Q: What does r²SCAN give for zinc oxide?
A: The one-dimensional rms displacement of Zn atoms at 0 K is 0.043 Å and the one-dimensional rms displacement of O atoms at 0 K is 0.054 Å.

Task: estimate the r²SCAN result for rubidium chlorate [R3m].
Answer: phonon cutoff frequency 1021 1/cm, highest longitudinal-optic mode frequency at the Brillouin zone centre 1021 1/cm, average phonon frequency 356 1/cm, Debye temperature ΘD based on the mean phonon frequency ⟨ω⟩ 684 K, largest gap in the phonon spectrum 325 1/cm and vibrational zero-point energy 66.3 meV atom⁻¹